DFT results

HISS run on Ti₂VMoC₄ (space group R3m, #160) finished: D(E) averaged from about 0.4 eV below to about 0.4 eV above EF = 0.301 states/eV per atom
DFT (LDA) run on V₆PtIn (space group Pm3̄, #200), substitutional Au impurity at the Pt site (Au_Pt), 1 in 4 finished: D(E) averaged from about 0.4 eV below to about 0.4 eV above EF = 1.306 states/eV per atom
OFR2 run on TaW₂Al (space group Immm, #71) finished: D(E) averaged from about 0.4 eV below to about 0.4 eV above EF = 0.928 states/eV per atom
DFT (LDA) run on TaRh (space group P4/nmm, #129) finished: D(E) averaged from about 0.4 eV below to about 0.4 eV above EF = 0.855 states/eV per atom
r²SCAN+D3(BJ)-ATM run on HfPtAl (space group P6̄2c, #190), neutral Pt vacancy (V_Pt) (10-fold site), 36-atom cell finished: D(E) averaged from about 0.4 eV below to about 0.4 eV above EF = 0.392 states/eV per atom
DFT-r2SCAN run on Hf₅TiN₆ (space group P6̄m2, #187), substitutional Zr impurity at the Hf site (Zr_Hf) (site 3 of 3), 1 in 20 finished: D(E) averaged from about 0.4 eV below to about 0.4 eV above EF = 0.245 states/eV per atom
SCAN+rVV10 run on Pd20Te7 (space group R-3), Br substituting for Te (12-fold site), 1 in 14 finished: D(E) averaged from about 0.4 eV below to about 0.4 eV above EF = 0.442 states/eV per atom
DFT-PBEsol run on Ta2Si (space group I4/mcm), Ga substituting for Ta, 1 in 16 finished: D(E) averaged from about 0.4 eV below to about 0.4 eV above EF = 0.558 states/eV per atom